Relaxed structures from a DFT study of the etch step (*Ge)2(*GeH)GeCl + HF(g) → (*Ge)2GeClF + *GeH2 (HF breaking the Ge-Ge dimer bond) on Ge(100)-(2×1), with one H on each dimer atom

They can include metastable forms, forms that only their symmetry keeps from distorting, and reference structures, such as a clean host or a free molecule. Many lattices were held, and may come from another functional. Learned potentials proposed many of the starting structures, and made any amorphous part.

A slab (1 Cl, 1 F, 56 Ge and 24 H atoms), relaxed in r2SCAN+rVV10 with the first 32 atoms held:
82
Lattice="11.3135 0 0 0 11.3135 0 0 0 25" pbc="T T F"
H 3.677 0.849 6.007
H 9.331 0.846 6
H 4.808 1.98 6.007
H 10.467 1.982 6
H 0.846 3.674 6
H 6.505 3.677 6.007
H 1.982 4.811 6
H 7.637 4.808 6.007
H 3.674 6.503 6
H 9.334 6.505 6.007
H 4.811 7.639 6
H 10.465 7.637 6.007
H 0.849 9.334 6.007
H 6.503 9.331 6
H 1.98 10.465 6.007
H 7.639 10.467 6
Ge 2.828 0 6.937
Ge 8.485 0 6.937
Ge 0 2.828 6.937
Ge 5.657 2.828 6.937
Ge 2.828 5.657 6.937
Ge 8.485 5.657 6.937
Ge 0 8.485 6.937
Ge 5.657 8.485 6.937
Ge 1.414 1.414 8.352
Ge 7.071 1.414 8.352
Ge 4.243 4.243 8.352
Ge 9.899 4.243 8.352
Ge 1.414 7.071 8.352
Ge 7.071 7.071 8.352
Ge 4.243 9.899 8.352
Ge 9.899 9.899 8.352
Ge 11.291 0.021 9.765
Ge 8.511 2.8 9.766
Ge 2.808 2.851 9.764
Ge 0.021 5.635 9.761
Ge 5.636 5.675 9.763
Ge 2.851 8.462 9.764
Ge 8.46 8.51 9.762
Ge 5.678 11.296 9.762
Ge 4.241 1.413 11.099
Ge 7.069 4.235 11.096
Ge 9.902 7.076 11.09
Ge 1.415 9.899 11.096
Ge 9.899 1.41 11.272
Ge 1.41 4.239 11.26
Ge 4.245 7.066 11.263
Ge 7.073 9.907 11.261
Ge 5.661 2.82 12.476
Ge 8.49 5.653 12.454
Ge 0.001 8.484 12.465
Ge 2.828 11.311 12.466
Ge 0.006 2.822 12.73
Ge 2.819 5.657 12.724
Ge 5.647 8.501 12.716
Ge 8.483 11.311 12.741
Ge 1.5 1.331 14.029
Ge 6.982 1.481 14.049
Ge 4.285 4.137 14.027
Ge 9.828 4.324 14.018
Ge 7.172 7.031 13.999
Ge 1.334 7.154 14.029
Ge 9.985 9.816 14.028
Ge 4.162 9.987 14.03
Ge 6.217 5.114 15.179
Ge 5.121 0.521 15.323
Ge 3.349 2.28 15.324
Ge 7.984 3.341 15.284
Ge 10.788 6.181 15.292
Ge 9.028 7.954 15.299
Ge 2.306 9.011 15.294
Ge 0.535 10.78 15.292
H 8.33 3.04 16.748
H 11.159 5.795 16.741
H 8.623 8.33 16.741
H 2.688 8.625 16.741
H 0.147 11.162 16.739
H 5.501 0.104 16.757
H 2.93 2.681 16.751
Cl 5.688 5.705 17.275
F 5.648 2.733 17.661
H 5.658 3.674 17.714

A slab (1 Cl, 1 F, 56 Ge and 24 H atoms), relaxed in r2SCAN+rVV10 with the first 32 atoms held:
82
Lattice="11.3135 0 0 0 11.3135 0 0 0 25" pbc="T T F"
H 3.677 0.849 6.007
H 9.331 0.846 6
H 4.808 1.98 6.007
H 10.467 1.982 6
H 0.846 3.674 6
H 6.505 3.677 6.007
H 1.982 4.811 6
H 7.637 4.808 6.007
H 3.674 6.503 6
H 9.334 6.505 6.007
H 4.811 7.639 6
H 10.465 7.637 6.007
H 0.849 9.334 6.007
H 6.503 9.331 6
H 1.98 10.465 6.007
H 7.639 10.467 6
Ge 2.828 0 6.937
Ge 8.485 0 6.937
Ge 0 2.828 6.937
Ge 5.657 2.828 6.937
Ge 2.828 5.657 6.937
Ge 8.485 5.657 6.937
Ge 0 8.485 6.937
Ge 5.657 8.485 6.937
Ge 1.414 1.414 8.352
Ge 7.071 1.414 8.352
Ge 4.243 4.243 8.352
Ge 9.899 4.243 8.352
Ge 1.414 7.071 8.352
Ge 7.071 7.071 8.352
Ge 4.243 9.899 8.352
Ge 9.899 9.899 8.352
Ge 11.293 0.022 9.764
Ge 8.511 2.803 9.765
Ge 2.8 2.856 9.762
Ge 0.016 5.637 9.761
Ge 5.638 5.678 9.764
Ge 2.853 8.461 9.763
Ge 8.459 8.509 9.763
Ge 5.676 11.294 9.759
Ge 4.238 1.416 11.088
Ge 7.078 4.244 11.096
Ge 9.897 7.074 11.095
Ge 1.417 9.899 11.092
Ge 9.902 1.414 11.269
Ge 1.403 4.243 11.26
Ge 4.246 7.07 11.263
Ge 7.069 9.904 11.259
Ge 2.828 0.002 12.461
Ge 5.661 2.824 12.455
Ge 8.494 5.652 12.473
Ge 0.001 8.486 12.459
Ge -0.001 2.832 12.738
Ge 2.811 5.667 12.716
Ge 5.653 8.495 12.724
Ge 8.486 11.308 12.726
Ge 1.496 1.331 14.025
Ge 6.99 1.488 14.02
Ge 4.281 4.142 13.998
Ge 9.828 4.329 14.049
Ge 7.173 7.027 14.021
Ge 1.323 7.152 14.025
Ge 9.977 9.811 14.021
Ge 4.156 9.981 14.025
Ge 6.195 5.101 15.178
Ge 5.131 0.524 15.291
Ge 3.358 2.286 15.299
Ge 7.97 3.332 15.291
Ge 10.791 6.191 15.319
Ge 9.031 7.961 15.317
Ge 2.296 9.013 15.286
Ge 0.526 10.781 15.282
H 5.515 0.145 16.74
H 2.98 2.69 16.741
H 8.627 8.383 16.743
H 2.679 8.634 16.734
H 0.144 11.162 16.731
H 8.273 2.98 16.754
H 11.209 5.817 16.754
Cl 5.595 5.643 17.267
H 7.626 5.697 17.738
F 8.567 5.67 17.686

A slab (1 Cl, 1 F, 56 Ge and 24 H atoms), relaxed in r2SCAN+rVV10 with the first 32 atoms held:
82
Lattice="11.3135 0 0 0 11.3135 0 0 0 25" pbc="T T F"
H 3.677 0.849 6.007
H 9.331 0.846 6
H 4.808 1.98 6.007
H 10.467 1.982 6
H 0.846 3.674 6
H 6.505 3.677 6.007
H 1.982 4.811 6
H 7.637 4.808 6.007
H 3.674 6.503 6
H 9.334 6.505 6.007
H 4.811 7.639 6
H 10.465 7.637 6.007
H 0.849 9.334 6.007
H 6.503 9.331 6
H 1.98 10.465 6.007
H 7.639 10.467 6
Ge 2.828 0 6.937
Ge 8.485 0 6.937
Ge 0 2.828 6.937
Ge 5.657 2.828 6.937
Ge 2.828 5.657 6.937
Ge 8.485 5.657 6.937
Ge 0 8.485 6.937
Ge 5.657 8.485 6.937
Ge 1.414 1.414 8.352
Ge 7.071 1.414 8.352
Ge 4.243 4.243 8.352
Ge 9.899 4.243 8.352
Ge 1.414 7.071 8.352
Ge 7.071 7.071 8.352
Ge 4.243 9.899 8.352
Ge 9.899 9.899 8.352
Ge 11.292 0.021 9.764
Ge 8.51 2.803 9.763
Ge 2.804 2.853 9.764
Ge 0.019 5.635 9.758
Ge 5.636 5.678 9.763
Ge 2.854 8.46 9.761
Ge 8.459 8.511 9.763
Ge 5.676 11.296 9.761
Ge 4.243 1.418 11.095
Ge 7.072 4.239 11.092
Ge 9.9 7.073 11.088
Ge 1.421 9.899 11.091
Ge 9.899 1.412 11.267
Ge 1.409 4.245 11.259
Ge 4.245 7.071 11.263
Ge 7.073 9.908 11.259
Ge 2.83 0.002 12.462
Ge 5.666 2.823 12.466
Ge 8.491 5.652 12.457
Ge 0.007 8.482 12.454
Ge 8.482 0 12.734
Ge 0.002 2.828 12.726
Ge 2.822 5.66 12.72
Ge 5.65 8.502 12.719
Ge 1.496 1.333 14.022
Ge 6.989 1.485 14.04
Ge 4.296 4.148 14.011
Ge 9.819 4.318 14.026
Ge 7.154 7.011 14.001
Ge 1.339 7.158 14.024
Ge 9.995 9.823 14.006
Ge 4.162 9.987 14.03
Ge 6.2 5.11 15.217
Ge 5.124 0.532 15.304
Ge 3.352 2.293 15.296
Ge 7.971 3.337 15.294
Ge 10.799 6.175 15.292
Ge 9.035 7.945 15.255
Ge 2.302 9.018 15.292
Ge 0.533 10.784 15.286
F 8.338 11.099 16.644
H 2.964 2.692 16.737
H 8.635 8.355 16.71
H 2.681 8.632 16.739
H 8.427 10.175 16.733
H 0.139 11.159 16.733
H 5.48 0.154 16.757
H 8.311 3.012 16.757
H 11.159 5.815 16.75
Cl 5.662 5.679 17.266

A slab (1 Cl, 1 F, 56 Ge and 24 H atoms), relaxed in r2SCAN+rVV10 with the first 32 atoms held:
82
Lattice="11.3135 0 0 0 11.3135 0 0 0 25" pbc="T T F"
H 3.677 0.849 6.007
H 9.331 0.846 6
H 4.808 1.98 6.007
H 10.467 1.982 6
H 0.846 3.674 6
H 6.505 3.677 6.007
H 1.982 4.811 6
H 7.637 4.808 6.007
H 3.674 6.503 6
H 9.334 6.505 6.007
H 4.811 7.639 6
H 10.465 7.637 6.007
H 0.849 9.334 6.007
H 6.503 9.331 6
H 1.98 10.465 6.007
H 7.639 10.467 6
Ge 2.828 0 6.937
Ge 8.485 0 6.937
Ge 0 2.828 6.937
Ge 5.657 2.828 6.937
Ge 2.828 5.657 6.937
Ge 8.485 5.657 6.937
Ge 0 8.485 6.937
Ge 5.657 8.485 6.937
Ge 1.414 1.414 8.352
Ge 7.071 1.414 8.352
Ge 4.243 4.243 8.352
Ge 9.899 4.243 8.352
Ge 1.414 7.071 8.352
Ge 7.071 7.071 8.352
Ge 4.243 9.899 8.352
Ge 9.899 9.899 8.352
Ge 11.291 0.021 9.762
Ge 8.51 2.802 9.763
Ge 2.805 2.853 9.765
Ge 0.021 5.637 9.76
Ge 5.636 5.676 9.762
Ge 2.853 8.461 9.763
Ge 8.458 8.512 9.762
Ge 5.677 11.297 9.762
Ge 4.245 1.419 11.099
Ge 7.073 4.241 11.092
Ge 9.899 7.074 11.088
Ge 1.415 9.898 11.09
Ge 9.901 1.412 11.265
Ge 1.41 4.244 11.263
Ge 4.244 7.066 11.262
Ge 7.069 9.907 11.261
Ge 2.827 -0.001 12.458
Ge 5.662 2.834 12.474
Ge 8.492 5.654 12.454
Ge 0.002 8.483 12.46
Ge 0.001 2.828 12.729
Ge 2.822 5.659 12.728
Ge 5.658 8.486 12.717
Ge 8.489 11.311 12.732
Ge 1.496 1.33 14.021
Ge 7.003 1.502 14.036
Ge 4.302 4.155 14.034
Ge 9.816 4.32 14.021
Ge 7.169 7.009 14.004
Ge 1.328 7.149 14.027
Ge 9.983 9.813 14.023
Ge 4.148 9.959 14.012
Ge 5.112 0.52 15.25
Ge 6.203 5.13 15.243
Ge 3.346 2.293 15.302
Ge 7.973 3.356 15.31
Ge 10.781 6.18 15.292
Ge 9.019 7.954 15.294
Ge 2.294 9.008 15.294
Ge 0.531 10.781 15.284
H 5.485 0.108 16.712
H 11.159 5.796 16.74
H 8.62 8.339 16.735
H 2.688 8.632 16.739
H 0.149 11.165 16.732
H 2.968 2.653 16.753
H 8.365 3.013 16.752
Cl 5.673 5.806 17.251
H 5.708 1.63 17.63
F 5.812 2.544 17.767

A slab (1 Cl, 1 F, 56 Ge and 24 H atoms), relaxed in r2SCAN+rVV10 with the first 32 atoms held:
82
Lattice="11.3135 0 0 0 11.3135 0 0 0 25" pbc="T T F"
H 3.677 0.849 6.007
H 9.331 0.846 6
H 4.808 1.98 6.007
H 10.467 1.982 6
H 0.846 3.674 6
H 6.505 3.677 6.007
H 1.982 4.811 6
H 7.637 4.808 6.007
H 3.674 6.503 6
H 9.334 6.505 6.007
H 4.811 7.639 6
H 10.465 7.637 6.007
H 0.849 9.334 6.007
H 6.503 9.331 6
H 1.98 10.465 6.007
H 7.639 10.467 6
Ge 2.828 0 6.937
Ge 8.485 0 6.937
Ge 0 2.828 6.937
Ge 5.657 2.828 6.937
Ge 2.828 5.657 6.937
Ge 8.485 5.657 6.937
Ge 0 8.485 6.937
Ge 5.657 8.485 6.937
Ge 1.414 1.414 8.352
Ge 7.071 1.414 8.352
Ge 4.243 4.243 8.352
Ge 9.899 4.243 8.352
Ge 1.414 7.071 8.352
Ge 7.071 7.071 8.352
Ge 4.243 9.899 8.352
Ge 9.899 9.899 8.352
Ge 11.292 0.023 9.761
Ge 8.512 2.803 9.763
Ge 2.803 2.853 9.763
Ge 0.017 5.636 9.762
Ge 5.638 5.678 9.762
Ge 2.854 8.461 9.762
Ge 8.46 8.508 9.765
Ge 5.677 11.293 9.76
Ge 4.24 1.414 11.091
Ge 7.074 4.241 11.091
Ge 9.896 7.07 11.099
Ge 1.417 9.901 11.089
Ge 9.901 1.412 11.266
Ge 1.407 4.244 11.261
Ge 4.249 7.071 11.261
Ge 7.069 9.904 11.262
Ge 2.83 0 12.462
Ge 5.66 2.825 12.455
Ge 8.483 5.652 12.472
Ge 0.002 8.49 12.457
Ge 8.485 -0.001 12.728
Ge 0.002 2.827 12.732
Ge 2.828 5.657 12.714
Ge 5.655 8.493 12.728
Ge 1.502 1.335 14.024
Ge 6.994 1.499 14.022
Ge 4.305 4.15 14.005
Ge 9.813 4.311 14.036
Ge 7.162 7.014 14.028
Ge 1.354 7.167 14.01
Ge 9.983 9.82 14.022
Ge 4.162 9.986 14.028
Ge 6.187 5.117 15.24
Ge 10.795 6.2 15.248
Ge 5.133 0.533 15.29
Ge 3.362 2.297 15.294
Ge 7.96 3.342 15.311
Ge 9.022 7.967 15.301
Ge 2.303 9.021 15.295
Ge 0.532 10.787 15.285
H 5.513 0.153 16.74
H 2.976 2.69 16.737
H 11.206 5.829 16.71
H 2.682 8.628 16.74
H 0.148 11.167 16.734
H 8.302 2.948 16.754
H 8.659 8.34 16.752
Cl 5.506 5.663 17.243
H 9.681 5.595 17.652
F 8.768 5.494 17.802

A slab (1 Cl, 1 F, 56 Ge and 24 H atoms), relaxed in r2SCAN+rVV10 with the first 32 atoms held:
82
Lattice="11.3135 0 0 0 11.3135 0 0 0 25" pbc="T T F"
H 3.677 0.848 6.007
H 9.331 0.846 6
H 4.808 1.98 6.007
H 10.467 1.982 6
H 0.846 3.674 6
H 6.505 3.677 6.007
H 1.982 4.811 6
H 7.637 4.808 6.007
H 3.674 6.503 6
H 9.334 6.505 6.007
H 4.811 7.639 6
H 10.465 7.637 6.007
H 0.848 9.334 6.007
H 6.503 9.331 6
H 1.98 10.465 6.007
H 7.639 10.467 6
Ge 2.828 0 6.937
Ge 8.485 0 6.937
Ge 0 2.828 6.937
Ge 5.657 2.828 6.937
Ge 2.828 5.657 6.937
Ge 8.485 5.657 6.937
Ge 0 8.485 6.937
Ge 5.657 8.485 6.937
Ge 1.414 1.414 8.352
Ge 7.071 1.414 8.352
Ge 4.243 4.243 8.352
Ge 9.899 4.243 8.352
Ge 1.414 7.071 8.352
Ge 7.071 7.071 8.352
Ge 4.243 9.899 8.352
Ge 9.899 9.899 8.352
Ge 11.29 0.023 9.767
Ge 2.835 2.84 9.768
Ge 8.515 2.798 9.767
Ge 0.009 5.638 9.758
Ge 5.633 5.681 9.767
Ge 2.85 8.463 9.764
Ge 8.473 8.48 9.768
Ge 5.674 11.305 9.758
Ge 4.279 1.43 11.143
Ge 7.073 4.241 11.091
Ge 9.885 7.036 11.141
Ge 1.416 9.9 11.097
Ge 1.416 4.242 11.211
Ge 7.07 9.898 11.211
Ge 9.901 1.411 11.28
Ge 4.239 7.073 11.268
Ge 2.833 0.006 12.468
Ge 5.714 2.859 12.532
Ge 8.455 5.602 12.53
Ge 11.311 8.481 12.466
Ge 0.03 2.862 12.695
Ge 2.778 5.663 12.694
Ge 5.647 8.537 12.692
Ge 8.451 11.281 12.696
Ge 1.492 1.349 14.007
Ge 4.223 4.144 13.994
Ge 7.17 7.095 13.99
Ge 1.324 7.159 14.038
Ge 9.97 9.823 14.004
Ge 4.154 9.991 14.039
Ge 7.026 1.457 14.062
Ge 9.855 4.289 14.06
Ge 5.708 5.61 15.248
Ge 5.132 0.528 15.314
Ge 3.343 2.281 15.316
Ge 10.785 6.183 15.31
Ge 9.034 7.973 15.31
Ge 2.274 9.04 15.29
Ge 0.515 10.8 15.254
H 9.843 1.471 15.446
Ge 8.752 2.563 15.383
F 6.747 4.576 16.234
H 8.617 8.359 16.745
H 0.139 11.172 16.706
H 5.491 0.144 16.766
H 2.958 2.697 16.752
H 8.401 2.912 16.823
H 11.165 5.822 16.763
Cl 4.618 6.699 16.783
H 2.586 8.727 16.765
